Formula  Symmetry  System  Theory  Result
ZnGa₂S₄  P4̄2m, no. 111  (101) surface plane  r²SCAN  surface energy 0.6 J/m2
LiIr₃  Imm2, no. 44  (101) surface plane  r²SCAN  surface energy 2.4 J/m2
AgPtPS₂  Cmc2₁, no. 36  -  r²SCAN+rVV10  density 7.28 g/cm³; energy above competing phases 3 meV/atom; cohesive energy 4.22 eV/atom
Ga₈RuTa₇F₄₈  P1, no. 1  -  r²SCAN  density 4.66 g/cm³; energy above competing phases 164 meV/atom; cohesive energy 4.91 eV/atom
cubic CaSiO3 perovskite  Pm-3m  -  G₀W₀@r²SCAN  computed least direct gap by G0W0 with spin-orbit coupling 8.27 eV; computed excess of the least direct gap over the band gap by G0W0 with spin-orbit coupling 1.15 eV
Zr₃BiN  Cmcm, no. 63  (130) surface plane  r²SCAN  surface energy 1.0 J/m2
ZrV₂Ga₄  I4/mmm, no. 139  -  r²SCAN+rVV10  formation energy -0.5 eV/atom
ZrSnF6  P2/c  -  HSE  computed least direct gap 5.06 eV; computed band gap with spin-orbit coupling 5.02 eV